{"compound": "Sn3CGe2", "space_group": "I-4m2", "method": "PET-OMat-S (machine-learned potential)", "modulus of rigidity (Hill average) [GPa]": 31.32, "Young's modulus E in the Hill approximation [GPa]": 79.62, "elastic stiffness coefficient c11 [GPa]": 101.5, "elastic stiffness coefficient c12 [GPa]": 32.79, "elastic stiffness coefficient c13 [GPa]": 42.78, "elastic stiffness coefficient c33 [GPa]": 82.24}
{"compound": "chalcopyrite MgSnP2", "method": "PBEsol", "remark": "without LO-TO splitting", "ω_max(Γ) [1/cm]": 359}